Task: estimate the MACE-MPA-0 (machine-learned potential) result for YNi3Mn2 in P6/mmm.
Answer: C44 64.06 GPa, Voigt-Reuss-Hill Poisson ratio ν_VRH 0.260, speed of sound (longitudinal, polycrystalline) 5.624 km/s, vt (polycrystal) 3.202 km/s and elastic-constant Debye temperature TD 431.2 K

Task: estimate the DFT-PBEsol result for TaMo2SiC4 in P3m1.
Answer: C44 67.98 GPa, Voigt-Reuss-Hill Poisson ratio ν_VRH 0.379, speed of sound (longitudinal, polycrystalline) 6.255 km/s, vt (polycrystal) 2.758 km/s and elastic-constant Debye temperature TD 401.4 K

Task: estimate the PET-OMat-S+D3(BJ) (machine-learned potential) result for Li4CaBi2 in R-3m.
Answer: C44 18.31 GPa, Voigt-Reuss-Hill Poisson ratio ν_VRH 0.177, speed of sound (longitudinal, polycrystalline) 3.466 km/s, vt (polycrystal) 2.172 km/s and elastic-constant Debye temperature TD 255.5 K

Task: estimate the DFT-PBEsol result for LiCu2SbS4 in I-42m.
Answer: C44 28.99 GPa, maximum phonon frequency at Γ (simulation cell) 394.5 cm⁻¹, Cu3SbS4–Li3SbS4 mixing energy (I-42m endmembers as reference) 3.215 meV atom⁻¹, Voigt-Reuss-Hill Poisson ratio ν_VRH 0.334, speed of sound (longitudinal, polycrystalline) 4.652 km/s and vt (polycrystal) 2.323 km/s

Q: What does DFT-HSE06 give for PbGe8Si3 in P3m1?
A: The C44 is 41.54 GPa, the Voigt-Reuss-Hill Poisson ratio ν_VRH is 0.214, the speed of sound (longitudinal, polycrystalline) is 5.146 km/s, the vt (polycrystal) is 3.103 km/s and the elastic-constant Debye temperature TD is 357.1 K.

Q: What does PET-OMAD-S (machine-learned potential) give for Na4KH5 in R-3m?
A: The C44 is 17.80 GPa, the Voigt-Reuss-Hill Poisson ratio ν_VRH is 0.168, the speed of sound (longitudinal, polycrystalline) is 5.169 km/s, the vt (polycrystal) is 3.267 km/s and the elastic-constant Debye temperature TD is 431.8 K.

Task: estimate the SevenNet-0 (machine-learned potential) result for Li2TiF6 in P-31m.
Answer: C44 31.52 GPa, Voigt-Reuss-Hill Poisson ratio ν_VRH 0.263, speed of sound (longitudinal, polycrystalline) 5.671 km/s, vt (polycrystal) 3.217 km/s and elastic-constant Debye temperature TD 483.6 K

Q: What does BEEF-vdW give for AuGaTe2 in I-42d?
A: The C44 is 22.94 GPa, the Voigt-Reuss-Hill Poisson ratio ν_VRH is 0.320, the speed of sound (longitudinal, polycrystalline) is 3.090 km/s, the vt (polycrystal) is 1.589 km/s and the elastic-constant Debye temperature TD is 166.9 K.

Task: estimate the PET-OMat-S (machine-learned potential) result for LiZnSBr in P3m1.
Answer: C44 11.15 GPa, Voigt-Reuss-Hill Poisson ratio ν_VRH 0.312, speed of sound (longitudinal, polycrystalline) 4.282 km/s, vt (polycrystal) 2.238 km/s and elastic-constant Debye temperature TD 264.5 K

Task: estimate the Stillinger-Weber (force field) result for Cd4SSe2Te in P3m1.
Answer: C44 27.06 GPa, Voigt-Reuss-Hill Poisson ratio ν_VRH 0.265, speed of sound (longitudinal, polycrystalline) 3.978 km/s, vt (polycrystal) 2.250 km/s and elastic-constant Debye temperature TD 244.2 K

Q: What does EAM (force field) give for Zr2NiAl8 in P4/mmm?
A: The C44 is 14.12 GPa, the Voigt-Reuss-Hill Poisson ratio ν_VRH is 0.421, the speed of sound (longitudinal, polycrystalline) is 4.342 km/s, the vt (polycrystal) is 1.603 km/s and the elastic-constant Debye temperature TD is 206.0 K.

Task: estimate the PET-MAD-S 1.6 (machine-learned potential) result for Ru3ZnSi2 in P4/mmm.
Answer: C44 105.2 GPa, Voigt-Reuss-Hill Poisson ratio ν_VRH 0.278, speed of sound (longitudinal, polycrystalline) 6.215 km/s, vt (polycrystal) 3.447 km/s and elastic-constant Debye temperature TD 490.4 K

Task: estimate the SevenNet-0 (machine-learned potential) result for SrPtGe2Si in I4mm.
Answer: C44 18.51 GPa, Voigt-Reuss-Hill Poisson ratio ν_VRH 0.409, speed of sound (longitudinal, polycrystalline) 3.858 km/s, vt (polycrystal) 1.512 km/s and elastic-constant Debye temperature TD 186.9 K

Task: estimate the PET-MAD-S 1.6 (machine-learned potential) result for PtPd2In in P4/mmm.
Answer: C44 65.82 GPa, Voigt-Reuss-Hill Poisson ratio ν_VRH 0.343, speed of sound (longitudinal, polycrystalline) 3.957 km/s, vt (polycrystal) 1.935 km/s and elastic-constant Debye temperature TD 256.6 K

Task: estimate the PET-OMAD-S (machine-learned potential) result for SrMg5As4 in P-3m1.
Answer: C44 30.83 GPa, Voigt-Reuss-Hill Poisson ratio ν_VRH 0.268, speed of sound (longitudinal, polycrystalline) 4.881 km/s, vt (polycrystal) 2.748 km/s and elastic-constant Debye temperature TD 321.2 K

Task: estimate the DFT-PBEsol result for InGa4Al2Sb7 in R3m.
Answer: C44 25.00 GPa, Voigt-Reuss-Hill Poisson ratio ν_VRH 0.266, Vickers hardness predicted by an empirical model 4.194 GPa, speed of sound (longitudinal, polycrystalline) 4.088 km/s, vt (polycrystal) 2.308 km/s and elastic-constant Debye temperature TD 247.2 K

Task: estimate the PET-MAD-S 1.6 (machine-learned potential) result for Ca2Au3 in P-3m1.
Answer: C44 5.56 GPa, Voigt-Reuss-Hill Poisson ratio ν_VRH 0.420, speed of sound (longitudinal, polycrystalline) 2.577 km/s, vt (polycrystal) 0.957 km/s and elastic-constant Debye temperature TD 110.0 K

Q: What does PET-OMat-S (machine-learned potential) give for Zr2Ni2AlSb in I-42d?
A: The C44 is 62.44 GPa, the maximum phonon frequency at Γ (simulation cell) is 309.6 cm⁻¹, the Voigt-Reuss-Hill Poisson ratio ν_VRH is 0.253, the speed of sound (longitudinal, polycrystalline) is 5.687 km/s, the vt (polycrystal) is 3.269 km/s and the elastic-constant Debye temperature TD is 409.5 K.

Task: estimate the DFT-PBEsol result for MgZrAuPd in F-43m.
Answer: C44 44.79 GPa, Voigt-Reuss-Hill Poisson ratio ν_VRH 0.382, speed of sound (longitudinal, polycrystalline) 4.262 km/s, vt (polycrystal) 1.865 km/s and elastic-constant Debye temperature TD 240.8 K

Task: estimate the PET-MAD-S 1.6 (machine-learned potential) result for Mg3RhAg2 in P4/mmm.
Answer: C44 61.49 GPa, Voigt-Reuss-Hill Poisson ratio ν_VRH 0.271, speed of sound (longitudinal, polycrystalline) 4.544 km/s, vt (polycrystal) 2.546 km/s and elastic-constant Debye temperature TD 330.0 K

Task: estimate the PET-MAD-S 1.6 (machine-learned potential) result for NaAgC2 in P4/mmm.
Answer: C44 5.45 GPa and Voigt-Reuss-Hill Poisson ratio ν_VRH 0.282

Task: estimate the MACE-MPA-0 (machine-learned potential) result for Ta3NbVN5 in P3m1.
Answer: C44 57.51 GPa, Voigt-Reuss-Hill Poisson ratio ν_VRH 0.339, speed of sound (longitudinal, polycrystalline) 6.412 km/s, vt (polycrystal) 3.164 km/s and elastic-constant Debye temperature TD 482.4 K

Q: What does Stillinger-Weber (force field) give for Cd4HgSeTe4 in I-4m2?
A: The C44 is 23.72 GPa, the Voigt-Reuss-Hill Poisson ratio ν_VRH is 0.303, the speed of sound (longitudinal, polycrystalline) is 3.365 km/s, the vt (polycrystal) is 1.789 km/s and the elastic-constant Debye temperature TD is 186.3 K.

Q: What does PET-MAD-S 1.6 (machine-learned potential) give for PbMgSeTe in R3m?
A: The C44 is 25.84 GPa, the Voigt-Reuss-Hill Poisson ratio ν_VRH is 0.281, the speed of sound (longitudinal, polycrystalline) is 3.444 km/s, the vt (polycrystal) is 1.902 km/s and the elastic-constant Debye temperature TD is 208.4 K.

Task: estimate the MACE-MPA-0 (machine-learned potential) result for MnCo5Pd2 in I4/mmm.
Answer: C44 113.6 GPa, Voigt-Reuss-Hill Poisson ratio ν_VRH 0.280, speed of sound (longitudinal, polycrystalline) 5.441 km/s, vt (polycrystal) 3.007 km/s and elastic-constant Debye temperature TD 430.3 K

Q: What does PBEsol+D3 give for Sr2AuP in Fm-3m?
A: The C44 is 25.99 GPa, the Voigt-Reuss-Hill Poisson ratio ν_VRH is 0.248, the speed of sound (longitudinal, polycrystalline) is 3.800 km/s, the vt (polycrystal) is 2.200 km/s and the elastic-constant Debye temperature TD is 248.7 K.

Q: What does MACE-MPA-0 (machine-learned potential) give for MgPt6Al in P4/mmm?
A: The C44 is 103.9 GPa, the Voigt-Reuss-Hill Poisson ratio ν_VRH is 0.333, the speed of sound (longitudinal, polycrystalline) is 4.202 km/s, the vt (polycrystal) is 2.104 km/s and the elastic-constant Debye temperature TD is 283.1 K.

Task: estimate the Stillinger-Weber (force field) result for HgZn4STe4 in I-4.
Answer: C44 29.21 GPa, Voigt-Reuss-Hill Poisson ratio ν_VRH 0.335, speed of sound (longitudinal, polycrystalline) 4.093 km/s, vt (polycrystal) 2.039 km/s and elastic-constant Debye temperature TD 225.8 K

Q: What does SevenNet-0 (machine-learned potential) give for Sr3CaGa2 in P4/mmm?
A: The C44 is 11.82 GPa, the Voigt-Reuss-Hill Poisson ratio ν_VRH is 0.325, the speed of sound (longitudinal, polycrystalline) is 3.137 km/s, the vt (polycrystal) is 1.599 km/s and the elastic-constant Debye temperature TD is 162.5 K.

Task: estimate the MACE-MPA-0 (machine-learned potential) result for CoAuSn in I4/mmm.
Answer: C44 13.41 GPa and Voigt-Reuss-Hill Poisson ratio ν_VRH 0.394

Q: What does PET-OMAD-S (machine-learned potential) give for In6P4AsSb in P3m1?
A: The C44 is 22.62 GPa, the Voigt-Reuss-Hill Poisson ratio ν_VRH is 0.303, the Vickers hardness predicted by an empirical model is 3.825 GPa, the speed of sound (longitudinal, polycrystalline) is 4.185 km/s, the vt (polycrystal) is 2.223 km/s and the elastic-constant Debye temperature TD is 245.8 K.

Task: estimate the PET-OMAD-S (machine-learned potential) result for ScZrV2Sb2 in I4mm.
Answer: C44 53.41 GPa, Voigt-Reuss-Hill Poisson ratio ν_VRH 0.334, speed of sound (longitudinal, polycrystalline) 5.026 km/s, vt (polycrystal) 2.507 km/s and elastic-constant Debye temperature TD 315.4 K